DFT results

According to BEEF-vdW, Ni9Fe2Ge (P4/mmm, no. 123) has a density of states within about 0.4 eV of the Fermi level of 0.854 states/eV per atom, a spin polarisation near the Fermi level of -48.65 % and a largest spin moment on one atom of 2.952 μB.
At the HSE06 hybrid DFT level, Al4Pt3IrSr2 (P-4m2, no. 115) shows a lowest optical phonon at the zone centre (negative if imaginary) of 58.87 cm⁻¹.